Al-doped rutile TiO2 with 2 Al replacing Ti and 1 O vacancy per 8 formula units, lowest-energy configuration found, (101) film under +2% biaxial strain, space group P1, ideal rutile axes by DFT-LDA (remark: not checked against measurements) → a-axis lattice constant 4.554 Å, b-axis lattice constant 4.594 Å, c lattice parameter 2.914 Å, V_f.u. 30.46 Å³, largest absolute difference between a cell angle and 90° 1.8 degrees
AlN (P63mc, No. 186), wurtzite-type, uniaxial tension along [0001] superimposed on a constant 4 GPa hydrostatic pressure, other stresses relaxed, stress and strain excluding the hydrostatic preload by r²SCAN → length of the most stretched Al–N bond at 12.5% tensile strain 2.068 Å, length of the most stretched Al–N bond at 15% tensile strain 2.135 Å, length of the most stretched Al–N bond at 17.5% tensile strain 2.224 Å, length of the most stretched Al–N bond at 18.8% tensile strain 2.275 Å, length of the most stretched Al–N bond at 20% tensile strain 2.331 Å